Simulation summary

Q: What does r2SCAN meta-GGA give for a (0001)-oriented surface of nickel copper tin antimonide Ni2Cu5Sn4Sb4 [P-3m1]?
A: The sulfur adsorption energy calculated with the r²SCAN functional is 0.39 eV.

Task: estimate the r2SCAN+rVV10 result for a (001)-oriented surface of Hg2SiTe4 [I-4].
Answer: surface energy σ 0.33 J m⁻²

Q: What does r2SCAN+rVV10 give for a (100)-oriented surface of barium magnesium iodide BaMgI4 [I41/a]?
A: The surface energy σ is 0.28 J m⁻².

Q: What does r2SCAN meta-GGA give for the zirconium manganese germanide Zr3Mn2Ge3 [Cmcm]?
A: The formation energy is -0.69 eV/atom.

Q: What does r2SCAN+rVV10 give for a (001)-oriented surface of CNb3Si3W2 [P4/mmm]?
A: The surface energy σ is 1.87 J m⁻².

Q: What does DD-r2SCANH with spin-orbit coupling give for the mercury zinc tin phosphide HgZnSn2P4 [I-4]?
A: The lowest direct band-to-band transition energy minus band gap in DD-r2SCANH is 0.00 eV.

Q: What does HSE06 hybrid DFT give for the yttrium scandium nitride YScN2 [R-3m]?
A: The formation energy is -1.88 eV/atom.

Q: What does r2SCAN+rVV10 give for a (211)-oriented surface of Nb3Ru intermetallic [Fm-3m]?
A: The surface energy σ is 3.07 J m⁻².

Task: estimate the r2SCAN+rVV10 result for AlPSeZn [P3m1].
Answer: density ρ 3.94 g/cm3, energy relative to the most stable decomposition products 20 meV atom⁻¹ and cohesion energy 3.68 eV/atom

Task: estimate the r2SCAN meta-GGA result for AuTi3N2 [P63/mmc].
Answer: mean atomic volume 12.1 Å³/atom

Q: What does r2SCAN meta-GGA give for MnRuOsSn intermetallic [F-43m]?
A: The density ρ is 12.85 g/cm3, the cohesion energy is 5.26 eV/atom and the N(E_F) is 0.61 per eV per atom.

Task: estimate the r2SCAN+rVV10 result for Be4SSe4Zn [P21].
Answer: bulk elastic modulus 81 GPa

Q: What does r2SCAN+rVV10 give for the (10-12) surface of RhB [P63/mmc]?
A: The surface energy σ is 2.32 J m⁻².

Task: estimate the r2SCANh result for Ag2O48Sr16Ti11Zr3 [P1].
Answer: density ρ 5.34 g/cm3

Task: estimate the r2SCAN+rVV10 result for the beryllium tin phosphide BeSnP2 [Pna21].
Answer: formation energy -0.29 eV/atom

Task: estimate the r2SCAN meta-GGA result for B2CaGa2O7 [R-3c].
Answer: mean atomic volume 13.7 Å³/atom